Calculated properties

| Compound | Space group | System | Functional | Remark | Result |
|---|---|---|---|---|---|
| Co<sub>4</sub>NiSi<sub>4</sub>V<sub>3</sub> | #6 | - | PET-OMat-S (machine-learned potential) | - | bulk modulus 195 GPa |
| N<sub>3</sub>V<sub>4</sub> | #139 | - | RPA@r2SCAN | - | formation energy -1.0 eV per atom |
| NiZn<sub>4</sub>Zr<sub>5</sub> | #123 | +1.6% (001) biaxial strain | TASK | doubtful: the average over energy may be far from the value at the Fermi level itself, and can even change the other way | density of states within about 0.2 eV of the Fermi level 0.657 states/eV per atom |
| AlNi<sub>3</sub>Rh<sub>3</sub>Ru | #160 | - | GGA-PBEsol | - | volume 12 Å³ per atom |